formula; space group; functional; result
CdZnSeTe; Cm; DFT (r2SCAN); "length of lattice vector a 22.58 angstrom; b lattice parameter 4.319 angstrom; c 7.493 angstrom; lattice parameter β (conventional cell) 109.4 °"
GeSiO4; C2; DFT-PBE; "length of lattice vector a 9.062 angstrom; b lattice parameter 5.080 angstrom; c 9.031 angstrom"